DFT results

DFT-r2SCAN gives Sr2MgRh3Zn4 (P-4m2, no. 115) (remark: metallic, and in good metals electrons carry most of the heat) a B/G ratio of 3.02, a compressional wave velocity of 4.15 km/s, a transverse sound velocity of 1.99 km/s, a mean acoustic wave velocity of 2.24 km/s, a Debye temperature (Θ_D) of 247 K and a κ_ph,min of 0.62 W/m-K.